r2SCAN+rVV10//rev-vdW-DF2 run on the reaction CH3CH2C(O)CHCHCCHCH* → CH3CH2C(O)CCHCCHCH* + H* on Mo(110) (remark: the same calculation in rev-vdW-DF2 missed its lab check) finished: forward barrier E_a,fwd, referenced to the adsorbed reactant = 0.36 eV
rev-vdW-DF2 run on the reaction Al(CH3)I2* → Al(CH3)I* + I* on Al-terminated Al3Ti(110) (remark: this method missed its lab check; the top lies below the separated reactants or products) finished: forward barrier E_a,fwd, referenced to the adsorbed reactant = 0.02 eV, saddle-point energy with respect to the gaseous reactant = -1.98 eV
optB88-vdW//rev-vdW-DF2 run on loss of one CH3CH(CH2)CH3 ligand from Al(CH3CH(CH2)CH3)2(acac)* to form Al(CH3CH(CH2)CH3)(acac)* and CH3CH(CH2)CH3* on the Al/Rh termination of RhAl(110), acac: acetylacetonate (remark: the same calculation in rev-vdW-DF2 missed its lab check; only an estimate, as no saddle converged) finished: forward barrier E_a,fwd, referenced to the adsorbed reactant = 0.42 eV, saddle-point energy with respect to the gaseous reactant = -1.43 eV
optB88-vdW//rev-vdW-DF2 run on elementary step Ir(CH2CHCH2)(CO)3* → Ir(CH2CHCH)(CO)3* + H* at the Al/Ir-terminated (110) surface of IrAl (remark: the same calculation in rev-vdW-DF2 missed its lab check) finished: forward barrier E_a,fwd, referenced to the adsorbed reactant = 0.99 eV, saddle-point energy with respect to the gaseous reactant = -2.51 eV
optB88-vdW//rev-vdW-DF2 run on reaction Si3H8* → SiH3SiHSiH3* + H* on Si-terminated CoSi2(111) precovered with 6.3 CH2CHCH2 per nm², simulation cell of 1.12 nm² in the surface plane (remark: the same calculation in rev-vdW-DF2 missed its lab check on clean surfaces' barriers; the surface itself rearranges; the search may have missed a lower arrangement of the layer; the barrier may be too low, as DFT didn't follow the whole path) finished: forward barrier E_a,fwd, referenced to the adsorbed reactant = 2.11 eV, saddle-point energy with respect to the gaseous reactant = 1.47 eV
RPBE//rev-vdW-DF2 run on the reaction CHC* → C2* + H* on Ru(0001) precovered with 11.8 F per nm², 1.02 nm² cell (remark: the layer rearranges into a higher form than its reference, and a lower one may exist) finished: forward barrier E_a,fwd, referenced to the adsorbed reactant = 2.08 eV, activation energy of the reverse reaction from the separately adsorbed products = 0.27 eV, ΔE_TS relative to the clean surface (gas-phase reference for both) = 2.93 eV
optB88-vdW//rev-vdW-DF2 run on N2O* dissociation to N2* + O* at the (111) surface of copper (remark: the same calculation in rev-vdW-DF2 missed its lab check; the saddle is mainly another motion than the bond's breaking) finished: forward barrier E_a,fwd, referenced to the adsorbed reactant = 0.26 eV, saddle-point energy with respect to the gaseous reactant = 0.06 eV
RPBE//rev-vdW-DF2 run on OH_ads → H_ads + O_ads on NiSi2(111), Si-terminated finished: forward barrier E_a,fwd, referenced to the adsorbed reactant = 1.63 eV